formula, space group, theory, result
Ca3 Ga2 Pd2, Pbcm, DFT (r2SCAN), plasma frequency 2.22 eV; rms Fermi velocity 3.25 ×10⁵ m/s; resistivity times mean free path 35.7 ×10⁻¹⁶ Ω m²; lowest plasma frequency 1.45 eV; highest plasma frequency 2.92 eV; resistivity times mean free path along best axis 23.1 ×10⁻¹⁶ Ω m²
TlFeSe2, C2/m, r²SCAN+rVV10, "electrons per atom (filled shells, Tl 6s) 1.9; band centre from the valence band top (filled shells, Tl 6s) -4.72 eV; electrons per atom (filled shells, Tl 6p) 1.0; electrons per atom (filled shells, Fe 3d) 6.3; band centre from the valence band top (filled shells, Fe 3d) -3.55 eV; electrons per atom (filled shells, Se 4p) 4.6"